Simulation summary

β-Si3N4(0001) termination carrying 6.0 NH2 + 6.0 NH per nm², N atom (in C12H30HfN3; bonded to 2 C and Hf; accepting an H bond from N; one of 3 alike) of the adsorbed product of the step N-H* + Hf(NEt2)4 → N-Hf(NEt2)3* + HNEt2, θ = 0.67 nm⁻² by HSE06 ΔSCF on r²SCAN+rVV10 geometries (remark: its lab check passed, but had no case like this; the product may have lower forms) => N 1s core-level binding energy (CLBE, from the surface's pre-adsorption vacuum level, aligned to one measured peak) 401.26 eV, N 1s binding energy shift relative to the substrate peak 0.83 eV
clean CoSi2(111) surface with Si–Co–Si trilayer termination, N atom (bonded to 2 H and N) of intact adsorbed N2H4, θ = 0.91 nm⁻² by PBEsol ΔSCF on r²SCAN+rVV10 geometries (remark: its lab check passed, but had no case like this) => N 1s binding energy (referenced to the Fermi level, calibrated to one measured line) 399.81 eV
gaseous 2-dimethylaminoethanol (Hdmae), N atom (bonded to 3 C), in the isolated-molecule limit by HSE06 ΔSCF on r²SCAN+rVV10 geometries => N 1s BE (vs. E_vac, one-point calibration to experiment) 405.04 eV, N 1s core-level shift with respect to N bound to 3 H atoms in gaseous NH3 -0.48 eV
amorphous Al2O3 between TiN(001) electrodes with 5.2 more O per nm², N atom (bonded to 5 Ti at 2.04 to 2.16 Å; 4.0 Å from the defect's centre; in the electrode's outer plane) at Y on Al's site (3.6 Å into the amorphous Al2O3 from the electrode's outer plane) in a stack by PBEsol ΔSCF on r²SCAN geometries (remark: atoms' shifts narrowly missed their lab check; one small model of the interface; the stack has a lower, rebuilt form; includes a wider rearrangement of the stack; atoms move off their sites) => N 1s binding energy relative to the Fermi level, calibrated to one measured line 396.55 eV, N 1s XPS chemical shift from the mean line of the electrode interior in the defect-free stack -0.94 eV, initial-state contribution to the N 1s core-level shift relative to the mean line position inside the electrode without the defect -0.84 eV, final-state shift ΔE_final(N 1s) from the defect-free electrode-interior average -0.10 eV
(101)-oriented α-cristobalite SiO2 with a single-silanol surface concentration of 4.9 × 10¹⁴ cm⁻², N atom (in a molecule with no bond to the surface; bonded to 2 C; accepting an H bond from O) of intact adsorbed pyridine, θ = 0.61 nm⁻² by HSE06 ΔSCF on r²SCAN+rVV10 geometries (remark: its lab check passed, but had no case like this) => N 1s core-level binding energy (CLBE, from the surface's pre-adsorption vacuum level, aligned to one measured peak) 405.09 eV
bare TiN(100), surface N atom (bonded to 5 Ti, and to B of the adsorbate; 0.1 Å above the adsorbate-free surface's top heavy atom) beside intact adsorbed BF3, coverage 0.86 per nm² by RPBE ΔSCF on r²SCAN+rVV10 geometries (remark: its lab check passed, but had no case like this) => N 1s binding energy (referenced to the Fermi level, calibrated to one measured line) 397.24 eV, N 1s binding energy shift relative to the substrate peak 0.02 eV
HfO2(-111) (monoclinic, hydroxylated, 2.3 terminal OH nm⁻² + 2.3 bridging OH nm⁻²), N atom (in C6H18HfN3; bonded to 2 C and Hf) of the adsorbed product of the step O-H* + HfCp(NMe2)3 → O-Hf(NMe2)3* + CpH, θ = 0.76 nm⁻² by PBEsol ΔSCF on r²SCAN+rVV10 geometries (remark: its lab check passed, but had no case like this; the product may have lower forms) => N 1s core-level binding energy (CLBE, from the surface's pre-adsorption vacuum level, aligned to one measured peak) 402.87 eV
bare Ru(0001), N atom (bonded to 2 C and Zr, and to Ru of the surface; one of 3 alike) of intact adsorbed ZrCp(NMe2)3, coverage 0.99 per nm² by RPBE ΔSCF on r²SCAN+rVV10 geometries (remark: its lab check passed, but had no case like this) => N 1s binding energy (referenced to the Fermi level, calibrated to one measured line) 398.87 eV
Si(100)-(2×1) with every dimer capped by one NH2 and one H, the NH2 groups aligned on one side of the row, surface N atom (bonded to 2 H and Si; level with the surface's top heavy atom; one of 4 alike) by HSE06 ΔSCF on r²SCAN+rVV10 geometries => N 1s BE (vs. E_vac, one-point calibration to experiment) 402.50 eV
bare GaN(10-10), surface N atom (bonded to 4 Ga; 0.9 Å below the surface's top heavy atom; one of 6 alike) by r²SCAN ΔSCF on r²SCAN+rVV10 geometries (remark: its lab check passed, but had no case like this) => N 1s BE (vs. E_vac, one-point calibration to experiment) 402.21 eV, N 1s binding energy shift relative to the substrate peak 0.42 eV, initial-state N 1s chemical shift referenced to the substrate signal 0.37 eV, relaxation contribution to the N 1s chemical shift with respect to the substrate peak 0.05 eV
sandwich of non-crystalline HfO2 between TiN(001) slabs (oxygen content raised by 5.2 atoms per nm²), N atom (bonded to 6 Ti at 2.11 to 2.14 Å; 3.5 Å from the defect's centre; 4.3 Å into the electrode from the electrode's outer plane) at interstitial H (3.2 Å into the electrode from the electrode's outer plane) in a stack by r²SCAN ΔSCF (remark: atoms' shifts narrowly missed their lab check; one small model of the interface; the stack has a lower, rebuilt form) => N 1s binding energy relative to the Fermi level, calibrated to one measured line 397.20 eV, N 1s XPS chemical shift from the mean line of the electrode interior in the defect-free stack -0.09 eV
bare AlN(10-10) surface, surface N atom (bonded to 3 Al, and to Al of the adsorbate; level with the adsorbate-free surface's top heavy atom; one of 2 alike) beside reacted AlMe3 (split into C2H6Al (on Al and N) and CH3 (on Al)), θ = 1.08 nm⁻² by r²SCAN ΔSCF on r²SCAN+rVV10 geometries (remark: its lab check passed, but had no case like this; other products may be lower) => N 1s core-level binding energy (CLBE, from the surface's pre-adsorption vacuum level, aligned to one measured peak) 400.98 eV, N 1s binding energy shift relative to the substrate peak -0.13 eV, initial-state N 1s chemical shift referenced to the substrate signal -0.29 eV, relaxation contribution to the N 1s chemical shift with respect to the substrate peak 0.16 eV
bare RuAl(110), N atom (bonded to 3 F, and to Ru of the surface) of intact adsorbed NF3, coverage 1.00 per nm² by PBEsol ΔSCF on r²SCAN+rVV10 geometries (remark: its lab check passed, but had no case like this; at best metastable, as a reacted form is lower) => N 1s binding energy (referenced to the Fermi level, calibrated to one measured line) 404.00 eV
bare NiAl(110) surface, N atom (bonded to 2 H and N) of intact adsorbed N2H4, θ = 1.08 nm⁻² by RPBE ΔSCF on r²SCAN+rVV10 geometries (remark: its lab check passed, but had no case like this) => N 1s binding energy (referenced to the Fermi level, calibrated to one measured line) 399.78 eV
hydroxylated α-Al2O3(0001) surface with 15.3 bridging OH groups per nm², N atom (bonded to 2 C and Zr; accepting an H bond from O; one of 3 alike) of intact adsorbed Zr(NMe2)4, θ = 0.73 nm⁻² by PBEsol ΔSCF on r²SCAN+rVV10 geometries (remark: its lab check passed, but had no case like this) => N 1s core-level binding energy (CLBE, from the surface's pre-adsorption vacuum level, aligned to one measured peak) 402.11 eV
pristine surface of amorphous InGaZnO4, N atom (bonded to 2 C and Hf) of intact adsorbed HfCp(NMe2)3, θ = 0.86 nm⁻² by PBEsol ΔSCF on r²SCAN+rVV10 geometries (remark: its lab check passed, but had no case like this; one small patch, and a learned potential made the glass) => N 1s core-level binding energy (CLBE, from the surface's pre-adsorption vacuum level, aligned to one measured peak) 403.41 eV